Calculations on Hf4CuZn (P4/mcc) with r2SCAN meta-GGA yield a lattice constant a of 6.797 Å, a lattice constant c of 4.882 Å, a density of 12.41 g/cm³, a mean distance to the nearest neighbour of 2.696 Å and a shortest distance between two atoms of 2.441 Å.
With DFT (PBEsol), we obtain for O substituting for N in Rb2TeN2 (C2/c) (1 in 12) a lattice constant a of 10.46 Å, a lattice constant b of 5.982 Å, a lattice constant c of 10.50 Å, a mean distance from the doped site to its nearest neighbour of 1.214 Å and a change in volume per atom of 0.653 %.
With r2SCAN meta-GGA, we obtain for rhodium replacing iridium (4-fold site) in Sn₂Ir₂Ba (Cmme) (sublattice concentration 1/12) a lattice constant a of 6.507 Å, a lattice constant b of 6.521 Å, a lattice constant c of 10.97 Å, a mean distance from the doped site to its 4 nearest neighbours of 2.671 Å and a change in volume per atom of 0.064 %.
Experiment gives Fe2MnSi (Fm-3m) a = 5.671 Å (L2_1). With DFT (PBEsol), we obtain for full-Heusler Fe₂MnSi a lattice constant a of 5.520 Å, a density of 7.691 g/cm³, a mean distance to the nearest neighbour of 2.390 Å and a mean distance from Si to its 8 nearest neighbours of 2.390 Å.
Calculations on Hg substituting for Al in Ti3Al (P63/mmc) (1 in 12) with r2SCAN meta-GGA yield a lattice constant a of 5.759 Å, a lattice constant c of 4.641 Å, a mean distance from the doped site to its 12 nearest neighbours of 2.903 Å and a change in volume per atom of 0.547 %.
Calculations on selenium replacing germanium in trigonal GeSb₄Te₇ (sublattice concentration 1/4) with r²SCAN+rVV10 yield a lattice constant a of 4.280 Å, a lattice constant c of 23.84 Å, a mean distance from the doped site to its 6 nearest neighbours of 3.036 Å and a change in volume per atom of -0.597 %.
With r2SCAN meta-GGA, we obtain for cadmium replacing indium in ordered Nb₂In₀.₅Ga₀.₅B (P6̄m2) (sublattice concentration 1/4) a lattice constant a of 3.223 Å, a lattice constant c of 14.09 Å, a mean distance from the doped site to its 12 nearest neighbours of 3.135 Å and a change in volume per atom of 0.034 %.
Calculations on beryllium replacing silicon in Ta₂Si (I4/mcm) (25% Be-doped) with r2SCAN meta-GGA yield a lattice constant a of 6.144 Å, a lattice constant c of 4.987 Å, a mean distance from the doped site to its 10 nearest neighbours of 2.557 Å and a change in volume per atom of -2.014 %.
Experiment gives SnCdCu2S4 (I-42m) a = 5.586, c = 10.834 Å (stannite, 300 K). Calculations on stannite SnCdCu₂S₄ with HSE06 hybrid DFT yield a lattice constant a of 5.618 Å and a lattice constant c of 10.91 Å.
Calculations on PtLaMg (P31m) with r2SCAN meta-GGA yield a lattice constant a of 7.657 Å and a lattice constant c of 4.172 Å.
With r2SCAN meta-GGA, we obtain for Ca₂RhGeSn (C2/m) a lattice constant a of 11.22 Å, a lattice constant b of 4.421 Å, a lattice constant c of 10.85 Å, a density of 5.292 g/cm³, a mean distance to the nearest neighbour of 2.745 Å and a β of the conventional cell of 119.2 °.
With r2SCAN meta-GGA, we obtain for magnesium replacing titanium in C54 TiSi₂ (Fddd) (6.25% Mg-doped) a lattice constant a of 4.779 Å, a lattice constant b of 8.263 Å, a lattice constant c of 8.561 Å, a mean distance from the doped site to its 10 nearest neighbours of 2.770 Å and a change in volume per atom of 0.909 %.
With r2SCAN meta-GGA, we obtain for Ga₂ZnLa₂ (C2/m) a lattice constant a of 10.89 Å, a lattice constant b of 4.643 Å and a lattice constant c of 11.14 Å.
With r2SCAN meta-GGA, we obtain for strontium replacing barium (6-fold site) in Cr₂Ba₃O₈ (R3̄m) (sublattice concentration 1/6) a lattice constant a of 5.726 Å, a lattice constant c of 21.20 Å, a mean distance from the doped site to its 6 nearest neighbours of 2.679 Å and a change in volume per atom of -1.405 %.
With r2SCAN meta-GGA, we obtain for Pb substituting for Al (site 3 of 5) in Ga2Al5Sb7 (R3m) (20% Pb) a lattice constant a of 4.391 Å, a lattice constant c of 77.79 Å, a mean distance from the doped site to its 4 nearest neighbours of 2.998 Å and a change in volume per atom of 5.570 %.
Calculations on Hf₃Sc₂YN₆ (C2/m) with r2SCAN meta-GGA yield a lattice constant a of 5.587 Å, a lattice constant b of 9.677 Å, a lattice constant c of 5.618 Å, a density of 9.250 g/cm³, a mean distance to the nearest neighbour of 2.234 Å and a β of the conventional cell of 109.3 °.